| crystal | symmetry | system | theory | remark | ΔE_sub [eV] |
|---|---|---|---|---|---|
| Pt₇Cu | Fm3̄m | Pb atom occupying a Cu lattice site, 1 in 4 | DFT-HSE06 | doubtful | 0.1 |
| TiZrTaSe6 | - | Sn substituting for Ti in a sheet, 1 in 4 | DFT (LDA) | doubtful: it includes the strain energy of another functional's geometry | 2.9 |
| MgCuO₂ | Cmme | Li atom occupying a Cu lattice site, 1 in 8 | vdW-DF-cx | doubtful: it includes the strain energy of another functional's geometry | -2.3 |
| Ga₇Te₁₀ | R32 | Ni atom occupying a Ga lattice site (site 1 of 3), 1 in 14 | DFT (LDA) | doubtful: it includes the strain energy of another functional's geometry | 1.5 |
| RuAsSe | P2₁ | Ge atom occupying an As lattice site (site 1 of 2), 1 in 12 | r2SCAN+D3(BJ)-ATM | doubtful: it includes the strain energy of another functional's geometry | 1.0 |
| Pt₂In₃ | P3̄m1 | Mg atom occupying an In lattice site (6-fold site), 1 in 18 | r2SCAN+SOC | doubtful: it includes the strain energy of another functional's geometry | -0.8 |
| Nb₃W₂Mo₄ | P3̄m1 | Ag atom occupying a Mo lattice site (next to 4 Nb and 4 W), 1 in 16 | PET-OMAD-S (machine-learned potential) | - | 1.9 |
| La2Au4GaSi3 | P-4m2 | Pb substituting for Si (4-fold site), 1 in 12 | DFT-PBEsol | - | 0.8 |
| Zr₄AlN₃ | P6₃/mmc | S atom occupying a N lattice site (site 1 of 2), 1 in 18 | MACE-MPA-0 (machine-learned potential) | - | 1.3 |
| Hf₃ZnGa₃ | C2/m | Ge atom occupying a Ga lattice site (next to 1 Ga, 5 Hf and 3 Zn), 1 in 18 | DFT (LDA) | doubtful: it includes the strain energy of another functional's geometry | -0.1 |
| GdB₄ | P4/mbm | Ga atom occupying a B lattice site (site 3 of 3), 1 in 32 | DFT-HSE06 | doubtful: it includes the strain energy of another functional's geometry | 3.2 |
| Ni₂AuCuSn₄ | P3̄m1 | Cd atom occupying a Sn lattice site (next to 3 Cu and 3 Ni), 1 in 16 | PET-MAD-S 1.6 (machine-learned potential) | - | 0.6 |
| BeLa₃LuS₇ | P6₃ | Sb atom occupying a S lattice site (site 1 of 3), 1 in 14 | SOGGA | - | 3.7 |
| tavorite LiFeSO₄F | P1̄ | vanadium atom occupying a S lattice site, 1 in 4 | r2SCAN+rVV10 | doubtful: it includes the strain energy of another functional's geometry | -3.9 |
| TiV₂ | Fd3̄m | Ta atom occupying a Ti lattice site, 1 in 8 | DFT-PBEsol | - | -0.6 |
| Sr2Ti2Sb2OF2 | I4/mmm | S substituting for Sb, 1 in 8 | SevenNet-l3i5 (machine-learned potential) | - | -1.2 |
| TaWMo₅ | I4mm | Ti atom occupying a Mo lattice site (site 1 of 5), 1 in 25 | DFT-r2SCAN | - | 0.1 |
| Cd₄ZnSeTe₄ | I4̄m2 | In atom occupying a Cd lattice site (next to 4 Te), 1 in 20 | MACE-MPA-0 (machine-learned potential) | - | 0.6 |
| Sc₃MnS₆ | R3 | Y atom occupying a Sc lattice site (site 1 of 3), 1 in 9 | DFT-PBEsol | - | -0.3 |
| Ag₂CdSnTe₄ | I4̄2m | I atom occupying a Te lattice site, 1 in 16 | BLYP | doubtful: it includes the strain energy of another functional's geometry | -0.4 |
| P₂S₃ | Pmn2₁ | As atom occupying a P lattice site, 1 in 16 | r2SCAN+rVV10 | doubtful: it includes the strain energy of another functional's geometry | 0.1 |
| SiO₂ | P1 | C atom occupying an O lattice site (site 3 of 8), 1 in 32 | DFT-HSE06 | doubtful: it includes the strain energy of another functional's geometry | 8.0 |
| Ba₃GaO₅ | I4/mcm | N atom occupying an O lattice site (14-fold site), 1 in 20 | r2SCAN+D3(BJ) | - | 5.1 |
| Sc₁₂ZrIn₃ | P4/mmm | Sn atom occupying an In lattice site (site 2 of 2), 1 in 6 | DFT-r2SCAN | - | -0.5 |